Simulation summary

We ran r2SCAN with semicore states on a Ga atom (bonded to 4 O at 1.80 to 1.93 Å) in non-crystalline InGaZnO4 formed by cooling at 3 kelvin per picosecond (sample 4, generated by quenching, no defect introduced) (remark: such values missed their lab check; a learned potential made the glass) and found that its ⁷¹Ga C_Q is -16.5 MHz.